Crystal & Case & Method & Remark & Energy relative to the mean O site, charge state +1 [eV] \\
\hline
H at an interstitial site in amorphous In-Ga-Mg oxide (In:Ga:Mg = 1:1:1 at. ratio) & averaged over all O with 2 In and 2 Mg nearest neighbours & DFT-r2SCAN & a learned potential made the glass; not checked against measurements & -0.15 \\